Relaxed structures from a DFT study of an O vacancy near the interface of amorphous Al2O3 on monolayer MoS2

They can include metastable forms and reference structures, such as a clean host or a free molecule. Learned potentials proposed many of the starting structures, and made any amorphous part.

A periodic cell (Al60H8Mo16O93S32), relaxed in r2SCAN+rVV10:
209
Lattice="12.6898 0 0 0 10.9897 0 0 0 19.6064" pbc="T T T"
S 6.861 1.55 1.534
S 10.027 1.548 1.543
S 3.688 1.552 1.527
S 5.272 4.291 1.533
S 8.444 4.293 1.538
S 11.622 4.293 1.535
S 0.511 7.038 1.513
S 3.697 7.031 1.519
S 6.861 7.037 1.539
S 10.021 7.048 1.536
S 2.11 9.784 1.528
S 5.281 9.787 1.528
S 8.443 9.79 1.538
S 11.582 9.79 1.547
S 0.487 1.564 1.607
S 2.093 4.293 1.556
Mo 2.107 0.634 3.087
Mo 5.272 0.632 3.086
Mo 8.439 0.63 3.098
Mo 11.602 0.624 3.111
Mo 0.51 3.4 3.129
Mo 3.687 3.378 3.098
Mo 6.857 3.378 3.097
Mo 10.034 3.385 3.097
Mo 2.103 6.135 3.08
Mo 5.272 6.118 3.093
Mo 8.445 6.122 3.095
Mo 11.617 6.131 3.081
Mo 0.498 8.868 3.07
Mo 3.7 8.859 3.077
Mo 6.862 8.874 3.093
Mo 10.021 8.875 3.106
S 3.689 1.539 4.64
S 11.609 4.324 4.648
S 0.515 7.047 4.638
S 3.688 7.039 4.646
S 2.094 9.763 4.595
S 5.27 9.789 4.645
S 0.514 1.545 4.665
S 6.851 1.545 4.655
S 10.024 1.553 4.656
S 2.11 4.322 4.659
S 5.27 4.289 4.657
S 8.444 4.291 4.659
S 6.856 7.041 4.652
S 10.034 7.04 4.651
S 8.437 9.791 4.664
S 11.62 9.779 4.657
H 1.978 10.608 6.538
H 8.3 7.01 6.778
H 9.194 2.352 7.229
H 3.256 2.351 7.262
O 2.279 2.644 7.293
O 11.287 3.62 7.421
O 2.296 10.899 7.407
O 8.494 6.92 7.723
O 10.526 9.168 7.663
O 12.349 0.673 7.834
O 4.724 2.054 7.757
O 11.637 6.602 7.762
O 9.502 1.753 7.919
O 0.732 8.927 7.861
O 6.63 4.575 8.015
O 3.824 4.794 8.107
O 1.052 5.369 8.111
Al 1.376 1.316 8.151
Al 10.205 7.576 8.194
Al 11.975 9.909 8.217
Al 11.344 2.12 8.267
Al 11.98 4.929 8.282
Al 0.759 7.174 8.303
O 2.711 7.595 8.295
Al 5.227 3.626 8.396
O 4.54 9.908 8.431
Al 2.155 4.037 8.46
Al 2.515 9.395 8.457
Al 7.1 6.096 8.614
O 5.59 7.149 8.585
Al 5.146 0.628 8.686
Al 3.926 6.425 8.756
O 6.811 1.104 9.124
O 0.523 2.796 9.071
Al 8.515 1.468 9.38
Al 5.522 8.745 9.371
O 2.35 1.125 9.625
O 10.078 7.223 9.901
O 10.971 2.033 10.035
O 0.235 7.358 10.015
O 11.997 9.943 10.004
O 9.373 0.137 10.157
O 5.218 3.411 10.19
O 2.573 3.757 10.158
O 6.892 9.386 10.225
O 2.166 9.673 10.224
O 7.575 6.231 10.32
O 4.843 0.57 10.499
O 3.662 6.187 10.516
Al 1.52 2.37 10.614
O 7.99 2.636 10.625
Al 11.68 3.565 10.67
Al 11.26 0.363 10.822
Al 11.522 6.486 10.773
Al 3.103 0.187 10.943
Al 6.176 1.958 10.857
O 4.661 8.584 10.9
Al 0.576 8.913 10.905
Al 3.942 4.466 11.094
Al 8.233 10.174 11.053
Al 8.898 7.205 11.326
O 0.257 0.887 11.374
Al 3.41 7.588 11.631
Al 5.62 9.99 11.744
O 0.413 3.277 11.795
Al 6.792 5.665 11.788
O 9.154 8.901 11.822
O 7.048 0.226 11.984
O 10.472 3.71 12.012
O 2.597 1.711 12.135
Al 8.793 3.192 12.059
O 10.236 6.365 12.149
O 1.756 7.984 12.143
O 12.549 5.749 12.235
O 5.277 4.999 12.278
O 12.048 8.47 12.309
O 3.891 10.382 12.418
O 10.653 10.886 12.492
O 5.855 2.323 12.625
O 2.835 4.423 12.63
O 7.667 4.377 12.695
O 7.702 6.855 12.741
Al 0.748 1.567 12.911
Al 10.537 9.16 13.008
Al 0.969 4.46 13.068
Al 10.905 5.049 13.128
Al 0.458 7.221 13.132
O 8.816 1.865 13.189
O 6.192 9.074 13.194
O 3.996 7.167 13.319
Al 7.071 1.298 13.616
Al 3.183 2.749 13.601
Al 10.303 1.095 13.704
Al 6.056 3.865 13.688
O 1.402 0.075 13.812
Al 3.139 10.868 13.872
Al 3.356 5.635 14.01
O 11.981 1.603 14.067
O 1.445 2.901 14.115
Al 8.064 5.798 14.118
O 1.527 5.918 14.132
Al 4.893 8.437 14.168
O 12.148 4.4 14.297
O 9.6 4.886 14.332
O 4.308 3.929 14.478
O 9.447 8.701 14.456
O 3.725 1.343 14.656
O 12.076 7.197 14.655
O 6.866 2.672 14.82
O 6.515 5.309 14.815
Al 7.469 9.191 14.753
O 6.935 10.958 14.8
O 3.641 9.537 14.935
O 11.693 9.8 14.913
Al 0.244 0.002 15.113
O 9.756 0.483 15.211
Al 12.567 2.881 15.374
O 6.008 8.291 15.505
Al 0.04 5.692 15.657
O 8.421 6.643 15.731
O 3.612 5.912 15.813
Al 10.093 7.179 15.768
Al 9.888 4.401 16.047
Al 12.517 8.421 15.987
Al 10.018 9.849 16.016
O 10.781 2.871 16.22
Al 4.401 4.381 16.246
O 1.123 9.677 16.223
O 0.481 1.345 16.259
Al 4.066 1.487 16.409
O 10.989 5.728 16.401
O 8.233 9.674 16.426
O 0.658 4.162 16.466
Al 2.864 9.574 16.514
Al 7.054 0.072 16.643
Al 7.006 2.806 16.589
Al 7.066 5.566 16.605
O 0.947 7.051 16.614
Al 9.836 1.447 16.68
O 3.334 3.061 16.816
O 8.316 4.191 16.79
O 10.875 8.398 16.769
O 5.722 1.369 16.881
O 8.148 1.492 17.143
O 5.886 4.137 17.053
Al 2.618 6.664 17.117
O 2.995 0.249 17.201
Al 5.552 8.13 17.196
O 3.62 8.189 17.329
O 10.568 0.05 17.471
Al 1.945 3.868 17.617
Al 1.341 0.826 17.683
O 6.292 6.7 17.692
O 5.932 9.842 17.689
H 11.324 10.906 18.071
O 2.591 5.337 18.212
H 5.427 10.282 18.381
O 1.497 2.404 18.554
O 0.351 10.862 18.721
H 0.535 9.956 18.971
H 1.034 2.398 19.412

A periodic cell (Al60H8Mo16O93S32), relaxed in r2SCAN+rVV10:
209
Lattice="12.6898 0 0 0 10.9897 0 0 0 19.6064" pbc="T T T"
S 3.644 1.565 1.52
S 6.817 1.562 1.528
S 9.982 1.56 1.539
S 5.227 4.303 1.528
S 8.398 4.306 1.534
S 11.575 4.306 1.53
S 0.464 7.049 1.508
S 3.652 7.042 1.514
S 6.815 7.049 1.535
S 9.974 7.059 1.533
S 2.064 9.795 1.524
S 5.237 9.797 1.522
S 8.397 9.801 1.534
S 11.535 9.803 1.542
S 0.44 1.578 1.599
S 2.045 4.306 1.551
Mo 2.061 0.648 3.079
Mo 5.228 0.643 3.078
Mo 8.394 0.642 3.093
Mo 11.557 0.638 3.108
Mo 0.462 3.413 3.123
Mo 3.641 3.391 3.092
Mo 6.811 3.389 3.092
Mo 9.989 3.398 3.093
Mo 2.057 6.147 3.075
Mo 5.227 6.13 3.088
Mo 8.398 6.134 3.092
Mo 11.571 6.141 3.077
Mo 0.45 8.879 3.065
Mo 3.655 8.87 3.071
Mo 6.816 8.884 3.09
Mo 9.975 8.887 3.103
S 3.647 1.55 4.631
S 6.805 1.556 4.649
S 11.562 4.335 4.646
S 0.468 7.059 4.634
S 3.642 7.051 4.641
S 6.81 7.052 4.65
S 9.988 7.052 4.648
S 2.047 9.775 4.585
S 5.223 9.801 4.639
S 0.47 1.559 4.66
S 9.978 1.565 4.653
S 2.063 4.333 4.654
S 5.224 4.301 4.653
S 8.398 4.303 4.655
S 8.392 9.803 4.66
S 11.574 9.792 4.653
H 2.028 10.588 6.522
H 8.394 6.956 6.821
H 3.317 2.353 7.242
H 9.283 2.378 7.253
O 2.34 2.637 7.266
O 11.354 3.623 7.393
O 2.356 10.881 7.387
O 10.556 9.171 7.687
O 12.402 0.662 7.82
O 4.782 2.048 7.758
O 11.65 6.608 7.816
O 8.541 6.91 7.777
O 9.573 1.768 7.941
O 0.77 8.921 7.861
O 6.664 4.573 8.036
Al 1.438 1.303 8.123
O 3.851 4.787 8.116
O 1.068 5.367 8.127
Al 12.016 9.914 8.208
Al 11.439 2.141 8.282
Al 11.981 4.925 8.333
Al 0.776 7.165 8.315
O 2.749 7.59 8.289
Al 10.238 7.592 8.26
Al 5.257 3.625 8.403
Al 2.168 4.023 8.448
Al 2.562 9.383 8.441
O 4.597 9.901 8.43
Al 7.132 6.09 8.642
O 5.622 7.137 8.607
Al 5.202 0.621 8.682
Al 3.951 6.418 8.765
O 0.583 2.754 9.015
O 6.864 1.093 9.13
Al 8.567 1.475 9.383
Al 5.564 8.739 9.38
O 2.396 1.118 9.613
O 10.102 7.313 9.987
O 0.292 7.388 10.03
O 12.044 9.949 10.001
O 11.033 2.037 10.054
O 9.414 0.142 10.176
O 5.241 3.41 10.198
O 2.584 3.747 10.151
O 6.936 9.374 10.243
O 2.231 9.671 10.212
O 7.598 6.238 10.353
O 4.888 0.568 10.498
O 3.667 6.19 10.527
Al 1.524 2.356 10.589
O 8.018 2.638 10.63
Al 11.66 3.623 10.672
Al 11.298 0.367 10.819
Al 3.148 0.202 10.938
Al 6.21 1.957 10.859
O 4.699 8.581 10.908
Al 0.65 8.951 10.878
Al 11.547 6.791 10.974
Al 3.947 4.458 11.089
Al 8.266 10.185 11.07
O 0.311 0.868 11.364
Al 8.879 7.235 11.385
Al 3.429 7.605 11.631
Al 5.649 9.991 11.749
O 0.416 3.272 11.781
Al 6.788 5.666 11.806
O 9.15 8.926 11.901
O 7.073 0.228 11.993
O 10.468 3.746 12.018
O 2.623 1.71 12.132
Al 8.802 3.201 12.069
O 12.553 5.763 12.241
O 10.214 6.417 12.243
O 1.776 8.042 12.171
O 12.007 8.361 12.218
O 5.274 4.995 12.292
O 3.918 10.385 12.414
O 10.71 10.873 12.494
O 5.88 2.319 12.628
O 2.848 4.407 12.624
O 7.67 4.38 12.706
O 7.674 6.86 12.777
Al 0.769 1.572 12.899
Al 0.98 4.453 13.054
Al 10.903 5.064 13.147
Al 10.576 9.159 13.065
O 8.838 1.862 13.188
Al 0.522 7.202 13.15
O 6.204 9.081 13.207
O 4.009 7.169 13.315
Al 7.091 1.293 13.62
Al 3.195 2.743 13.597
Al 10.323 1.088 13.692
Al 6.066 3.853 13.696
O 1.415 0.074 13.799
Al 3.152 10.867 13.861
Al 3.394 5.619 13.995
O 11.995 1.606 14.054
O 1.455 2.899 14.109
Al 8.062 5.785 14.135
O 1.565 5.908 14.111
Al 4.9 8.436 14.17
O 12.161 4.406 14.297
O 9.594 4.865 14.347
O 4.318 3.916 14.481
O 9.457 8.668 14.496
O 12.133 7.199 14.64
O 3.736 1.337 14.655
O 6.884 2.664 14.828
O 6.513 5.292 14.831
Al 7.466 9.185 14.754
O 11.705 9.768 14.829
O 6.952 10.955 14.807
O 3.646 9.535 14.929
Al 0.246 10.978 15.086
O 9.778 0.469 15.2
Al 12.575 2.875 15.366
O 6.011 8.285 15.511
Al 0.044 5.686 15.66
O 3.629 5.906 15.804
O 8.409 6.623 15.759
Al 10.062 7.191 15.796
Al 12.534 8.404 15.974
Al 10.013 9.844 16.022
Al 9.888 4.398 16.058
O 0.474 1.329 16.245
O 10.787 2.869 16.218
O 1.121 9.665 16.184
Al 4.405 4.372 16.25
Al 4.071 1.476 16.408
O 10.988 5.741 16.389
O 8.237 9.665 16.434
O 0.661 4.155 16.466
Al 2.858 9.568 16.502
Al 7.014 2.794 16.597
Al 7.06 5.549 16.624
O 0.958 7.036 16.616
Al 7.058 0.062 16.651
Al 9.847 1.439 16.671
O 3.336 3.049 16.813
O 8.32 4.181 16.811
O 10.899 8.406 16.759
O 5.727 1.358 16.885
O 8.16 1.479 17.14
O 5.887 4.119 17.064
Al 2.632 6.654 17.109
O 2.989 0.241 17.194
Al 5.549 8.123 17.2
O 3.618 8.186 17.321
O 10.582 0.037 17.455
Al 1.952 3.86 17.615
Al 1.337 0.825 17.673
O 6.278 6.688 17.7
O 5.937 9.832 17.695
H 11.336 10.876 18.056
O 2.613 5.325 18.201
H 5.436 10.269 18.393
O 1.497 2.398 18.549
O 0.329 10.844 18.672
H 0.587 10.035 19.115
H 1.014 2.392 19.396

A periodic cell (Al60H8Mo16O93S32, charge +1, net moment 1 μB), relaxed in r2SCAN+rVV10:
209
Lattice="12.6898 0 0 0 10.9897 0 0 0 19.6064" pbc="T T T"
S 3.652 1.674 1.53
S 6.82 1.673 1.534
S 9.988 1.673 1.54
S 2.054 4.422 1.542
S 5.236 4.419 1.529
S 8.403 4.422 1.529
S 11.582 4.425 1.525
S 0.474 7.173 1.518
S 3.66 7.161 1.524
S 6.82 7.167 1.538
S 9.981 7.178 1.533
S 2.075 9.911 1.546
S 5.242 9.914 1.536
S 8.402 9.914 1.539
S 0.445 1.681 1.606
S 11.545 9.914 1.554
Mo 11.563 0.749 3.114
Mo 2.069 0.764 3.094
Mo 5.234 0.758 3.092
Mo 8.4 0.755 3.094
Mo 0.468 3.527 3.116
Mo 3.65 3.504 3.091
Mo 6.82 3.505 3.093
Mo 9.995 3.518 3.088
Mo 5.236 6.244 3.093
Mo 8.405 6.249 3.091
Mo 2.065 6.262 3.082
Mo 11.579 6.259 3.076
Mo 0.461 8.996 3.084
Mo 3.663 8.986 3.088
Mo 6.824 8.999 3.098
Mo 9.981 9.001 3.109
S 3.651 1.672 4.645
S 9.987 1.688 4.645
S 11.571 4.453 4.638
S 0.475 7.169 4.642
S 3.651 7.161 4.65
S 9.994 7.164 4.649
S 2.059 9.896 4.613
S 0.472 1.679 4.663
S 6.817 1.675 4.655
S 2.069 4.442 4.651
S 5.234 4.414 4.652
S 8.407 4.42 4.654
S 6.82 7.163 4.654
S 5.234 9.915 4.653
S 8.399 9.918 4.666
S 11.577 9.906 4.665
H 1.972 10.768 6.591
H 8.414 7.005 6.827
H 8.811 1.602 6.942
H 3.158 2.346 7.345
O 11.348 3.537 7.347
O 2.195 2.694 7.395
O 2.223 0.01 7.498
O 10.568 9.139 7.745
O 12.274 0.692 7.822
O 9.316 1.545 7.757
O 4.696 2.128 7.782
O 11.667 6.551 7.788
O 8.569 6.924 7.779
O 0.757 8.929 7.864
Al 11.053 2.007 8.041
O 6.712 4.613 7.999
O 3.955 4.902 8.015
O 1.096 5.37 8.067
Al 12.043 4.845 8.204
Al 12.012 9.912 8.233
Al 1.232 1.399 8.265
Al 2.348 4.195 8.348
Al 0.769 7.171 8.302
Al 10.264 7.543 8.276
O 2.749 7.628 8.316
Al 5.318 3.673 8.381
Al 2.527 9.437 8.439
O 4.547 9.964 8.398
Al 7.156 6.123 8.633
O 5.665 7.209 8.572
Al 5.171 0.683 8.658
Al 4.016 6.504 8.75
O 6.835 1.111 9.105
O 0.384 2.816 9.327
Al 5.533 8.806 9.342
Al 8.576 1.411 9.41
O 2.226 1.186 9.711
O 10.617 1.904 9.783
O 2.716 3.886 10.04
O 10.14 7.236 9.999
O 0.285 7.364 10.016
O 12.068 9.97 10.045
O 5.318 3.501 10.193
O 2.177 9.73 10.211
O 9.291 10.951 10.182
O 6.872 9.369 10.271
O 4.816 0.678 10.448
O 7.592 6.209 10.355
O 3.755 6.215 10.508
Al 1.726 2.609 10.629
O 8.004 2.558 10.656
Al 11.009 0.194 10.811
Al 11.814 2.852 10.756
O 4.626 8.636 10.843
Al 3.127 0.235 10.925
Al 6.196 1.97 10.853
Al 0.656 8.907 10.879
Al 11.572 6.797 11.038
Al 4.046 4.51 11.103
Al 8.19 10.071 11.169
O 12.367 1.197 11.449
Al 8.898 7.128 11.388
Al 3.441 7.61 11.612
O 0.557 3.308 11.835
Al 6.812 5.605 11.819
Al 5.612 9.944 11.772
O 10.574 3.562 11.925
O 9.133 8.807 11.923
O 7.019 0.18 12.024
O 2.542 1.694 12.102
Al 8.844 3.135 12.06
O 1.782 8.035 12.143
O 12.599 5.738 12.232
O 10.231 6.28 12.22
O 11.997 8.307 12.223
O 5.283 5.005 12.372
O 3.909 10.412 12.378
O 10.564 10.75 12.542
O 5.839 2.297 12.63
O 2.912 4.328 12.585
O 7.689 4.303 12.674
O 7.713 6.779 12.79
Al 0.701 1.611 12.876
Al 1.048 4.457 13.108
Al 10.961 4.917 13.073
Al 10.556 9.061 13.121
O 8.834 1.803 13.187
Al 0.585 7.152 13.164
O 4.034 7.16 13.248
O 6.195 9.013 13.193
Al 7.074 1.241 13.622
Al 3.205 2.701 13.631
O 1.348 0.031 13.665
Al 10.304 1.021 13.72
Al 6.052 3.795 13.751
Al 3.099 10.79 13.83
Al 3.535 5.565 13.937
O 11.974 1.563 14.093
O 1.468 2.861 14.14
Al 8.113 5.673 14.117
O 1.676 5.883 14.075
Al 4.918 8.361 14.183
O 12.207 4.378 14.301
O 9.632 4.71 14.287
O 4.298 3.873 14.541
O 9.457 8.573 14.535
O 3.711 1.246 14.618
O 12.23 7.17 14.649
O 6.875 2.586 14.833
O 6.557 5.22 14.811
Al 7.486 9.126 14.772
O 11.685 9.729 14.833
O 6.979 10.888 14.81
O 3.638 9.467 14.888
Al 0.24 10.942 15.039
O 9.771 0.432 15.241
Al 12.572 2.826 15.392
O 6.039 8.237 15.514
Al 0.021 5.647 15.693
O 3.782 5.996 15.69
O 8.437 6.496 15.755
Al 10.029 7.166 15.856
Al 9.87 4.345 16.035
Al 12.561 8.362 15.98
O 1.156 9.61 16.091
Al 10.038 9.816 16.06
O 0.509 1.267 16.23
O 10.799 2.833 16.247
Al 4.09 1.393 16.361
Al 4.278 4.402 16.421
O 10.973 5.703 16.361
O 0.639 4.119 16.504
Al 2.879 9.517 16.479
O 8.261 9.597 16.453
Al 6.986 2.727 16.605
Al 7.039 5.462 16.603
Al 7.079 0 16.663
Al 9.845 1.408 16.708
O 0.993 6.96 16.656
O 3.298 2.907 16.763
O 8.305 4.097 16.797
O 10.93 8.364 16.777
O 5.732 1.278 16.872
O 5.849 4.058 17.045
Al 2.713 6.629 16.976
O 3.015 0.167 17.178
O 8.153 1.423 17.167
Al 5.58 8.066 17.205
O 3.647 8.153 17.311
O 10.593 0.002 17.484
Al 1.964 3.74 17.57
Al 1.376 0.766 17.658
O 6.294 6.619 17.689
O 5.97 9.769 17.713
O 2.943 5.142 17.873
H 11.355 10.831 18.074
H 5.441 10.215 18.385
O 1.512 2.335 18.561
O 0.36 10.748 18.608
H 0.651 10.086 19.237
H 0.978 2.327 19.381

A periodic cell (Al60H8Mo16O93S32, charge +2), relaxed in r2SCAN+rVV10:
209
Lattice="12.6898 0 0 0 10.9897 0 0 0 19.6064" pbc="T T T"
S 3.606 1.83 1.507
S 6.776 1.828 1.502
S 9.944 1.826 1.514
S 2.003 4.575 1.519
S 5.189 4.577 1.499
S 8.359 4.578 1.499
S 11.537 4.579 1.501
S 0.431 7.333 1.499
S 3.611 7.316 1.504
S 6.773 7.327 1.513
S 9.934 7.336 1.507
S 2.029 10.065 1.534
S 5.197 10.066 1.515
S 8.357 10.067 1.519
S 11.5 10.066 1.541
S 0.393 1.832 1.59
Mo 11.531 6.416 3.048
Mo 2.022 0.92 3.074
Mo 5.191 0.915 3.063
Mo 8.355 0.914 3.068
Mo 11.513 0.903 3.095
Mo 0.42 3.679 3.097
Mo 3.605 3.663 3.063
Mo 6.775 3.661 3.061
Mo 9.948 3.672 3.062
Mo 2.018 6.413 3.063
Mo 5.191 6.401 3.067
Mo 8.357 6.404 3.063
Mo 0.414 9.15 3.075
Mo 3.619 9.141 3.069
Mo 6.777 9.154 3.08
Mo 9.935 9.154 3.091
S 0.426 1.829 4.644
S 3.61 1.832 4.616
S 6.772 1.834 4.624
S 9.937 1.847 4.62
S 2.026 4.589 4.628
S 5.193 4.57 4.622
S 8.359 4.574 4.623
S 11.519 4.615 4.61
S 0.425 7.316 4.623
S 3.606 7.313 4.628
S 6.774 7.315 4.631
S 9.946 7.312 4.624
S 2.019 10.058 4.594
S 5.19 10.076 4.63
S 8.353 10.079 4.644
S 11.525 10.06 4.652
H 2.405 10.721 6.544
H 8.648 6.756 6.811
H 9.002 0.632 7.027
O 11.597 3.341 7.106
H 3.948 2.087 7.302
O 2.062 2.652 7.383
O 2.451 10.904 7.504
O 9.364 1.248 7.668
O 4.849 2.024 7.691
O 8.745 6.702 7.774
O 12.317 0.63 7.9
Al 11.02 1.941 7.894
O 1.339 5.342 7.888
O 11.802 6.266 7.918
O 0.87 8.859 7.909
O 10.717 8.912 7.914
O 6.905 4.46 7.991
Al 12.383 4.562 8.023
O 4.143 4.785 7.963
Al 1.347 1.235 8.055
Al 2.526 4.096 8.176
Al 0.883 7.064 8.307
Al 10.404 7.283 8.339
O 2.872 7.546 8.339
Al 12.107 9.818 8.321
Al 5.49 3.614 8.409
Al 2.67 9.329 8.443
O 4.687 9.831 8.389
O 5.764 7.046 8.526
Al 7.278 6.005 8.602
Al 5.286 0.524 8.656
Al 4.125 6.393 8.713
O 6.892 1.104 9.089
Al 5.753 8.673 9.257
Al 8.698 1.523 9.396
O 10.379 2.378 9.508
O 0.033 3.577 9.544
O 7.353 9.103 9.58
O 1.77 1.274 9.759
O 2.741 3.854 9.933
O 0.398 7.299 10.021
O 10.256 6.883 10.067
O 12.191 9.896 10.134
O 5.366 3.445 10.186
O 2.295 9.757 10.169
O 9.432 0.086 10.271
O 4.64 0.83 10.276
O 7.651 6.045 10.343
Al 1.492 2.845 10.539
O 3.883 6.161 10.484
O 7.972 2.515 10.707
Al 11.536 2.924 10.768
Al 8.173 9.972 10.806
Al 3.011 0.381 10.862
Al 6.221 1.842 10.852
O 4.933 8.586 10.865
Al 0.827 8.846 10.879
Al 11.025 10.858 11.04
Al 4.045 4.424 11.069
Al 11.704 6.854 11.111
Al 8.894 7.02 11.343
O 11.969 1.282 11.453
Al 3.625 7.565 11.583
O 9.095 8.747 11.693
O 6.908 10.961 11.666
Al 6.804 5.481 11.792
O 0.412 3.239 11.919
O 10.427 3.818 11.885
Al 5.526 9.893 11.982
O 2.437 1.699 12.074
Al 8.808 3.091 12.109
O 1.94 7.982 12.102
O 12.585 5.724 12.24
O 12.156 8.301 12.212
O 3.858 10.45 12.306
O 5.268 4.89 12.365
O 2.873 4.264 12.526
O 10.304 6.643 12.508
O 5.933 2.141 12.654
O 7.643 4.225 12.74
O 7.7 6.694 12.735
O 10.637 10.425 12.729
Al 0.592 1.603 12.837
Al 10.405 8.645 13
O 8.887 1.659 13.138
Al 1 4.427 13.14
Al 10.922 5.045 13.151
O 4.14 7.095 13.231
Al 0.697 7.152 13.187
O 6.194 8.976 13.31
Al 3.118 2.656 13.617
O 1.278 10.982 13.613
Al 7.152 1.253 13.721
Al 10.32 0.813 13.771
Al 6.034 3.739 13.764
Al 3.042 10.732 13.793
Al 3.561 5.504 13.894
O 1.728 5.857 14.018
O 11.935 1.53 14.113
O 1.411 2.858 14.158
Al 8.043 5.673 14.154
O 12.171 4.423 14.33
O 9.576 4.735 14.306
Al 4.939 8.251 14.294
O 4.268 3.809 14.507
O 9.415 8.487 14.532
O 3.644 1.195 14.589
O 12.325 7.231 14.66
O 6.487 5.206 14.824
O 7.032 10.863 14.816
O 6.926 2.595 14.866
Al 7.528 9.097 14.85
O 3.652 9.424 14.852
Al 0.283 10.943 15.091
O 11.675 9.822 15.181
O 9.723 0.451 15.332
Al 12.541 2.826 15.41
O 6.069 8.229 15.614
O 3.783 5.984 15.651
Al 12.657 5.68 15.754
O 8.344 6.493 15.797
Al 9.914 7.202 15.955
Al 9.834 4.352 16.051
Al 12.547 8.399 16.053
O 1.237 9.58 16.067
O 0.549 1.29 16.242
Al 10.099 9.868 16.203
Al 4.072 1.376 16.327
O 10.782 2.855 16.279
Al 4.241 4.387 16.423
O 10.911 5.738 16.351
O 0.601 4.132 16.522
Al 2.933 9.504 16.477
O 8.293 9.583 16.503
Al 6.965 2.714 16.648
Al 6.987 5.441 16.64
O 3.266 2.881 16.727
O 0.98 6.946 16.713
Al 7.089 10.975 16.706
O 5.719 1.252 16.823
Al 9.821 1.445 16.778
O 8.275 4.094 16.823
O 10.882 8.326 16.874
Al 2.714 6.618 16.959
O 5.809 4.029 17.051
O 3.044 0.151 17.185
O 8.122 1.425 17.233
O 3.67 8.129 17.312
Al 5.592 8.053 17.299
O 10.54 0.064 17.628
Al 1.945 3.724 17.553
Al 1.41 0.765 17.669
O 2.961 5.111 17.824
O 6.26 6.577 17.759
O 5.992 9.765 17.777
H 11.37 10.919 18.134
H 5.49 10.212 18.47
O 1.534 2.33 18.572
O 0.356 10.726 18.554
H 0.612 10.116 19.247
H 0.975 2.334 19.379
